DFT results

| compound | space group | functional | result |
|---|---|---|---|
| RbAu3Se2 | P-3m1, No. 164 | GGA-PBE | calculated density 7.19 g cm⁻³; formation energy with respect to competing phases -40 meV/atom; cohesive energy 2.98 eV per atom |
| As2SO6 | P2_12_12, No. 18 | r2SCAN+rVV10 | calculated density 3.68 g cm⁻³; formation energy with respect to competing phases -28 meV/atom; cohesive energy 4.25 eV per atom |
| Hf2WN2 | I4/mmm, No. 139 | r²SCAN | calculated density 14.85 g cm⁻³; formation energy with respect to competing phases 236 meV/atom; cohesive energy 7.35 eV per atom; DOS at the Fermi level 0.52 per eV per atom |
| cubic Laves phase LuIr2 | - | GGA-PBE | calculated density 17.51 g cm⁻³; cohesive energy 7.07 eV per atom; DOS at the Fermi level 0.59 per eV per atom |
| Tl8TeSe3 | P-4, No. 81 | GGA-PBE | calculated density 7.97 g cm⁻³; formation energy with respect to competing phases 85 meV/atom; cohesive energy 2.46 eV per atom |
| EuSi(PO4)2 | R-3, No. 148 | r²SCAN | calculated density 4.61 g cm⁻³; formation energy with respect to competing phases 65 meV/atom; cohesive energy 5.78 eV per atom |
| BaLa2H6 | I4/mmm | r²SCAN | calculated density 4.66 g cm⁻³; formation energy with respect to competing phases 40 meV/atom; cohesive energy 3.32 eV per atom; DOS at the Fermi level 0.32 per eV per atom |
| In2ZrBr6 | Fm-3m, No. 225 | r2SCAN+rVV10 | calculated density 4.68 g cm⁻³; formation energy with respect to competing phases 15 meV/atom; cohesive energy 3.46 eV per atom |